Calculated properties

When the band of the antisymmetric C-H stretch of CH3 bonded to Si (6 modes per cell) at the reacting site before the step O-SiMe3* + SiH2(NEt2)2 → O-SiH2(NEt2)* + SiMe3(NEt2) (earlier: SiMe3(NMe2) binds at O-H and loses NMe2 as HNMe2) on hydroxylated α-cristobalite SiO2(101) (single silanols, 4.9 OH/nm²) (slab model with a cell area of 1.6 nm²) is calculated with rev-vdW-DF2 (remark: not checked against measurements), the infrared band strength per cell for out-of-plane polarisation is 14 km/mol.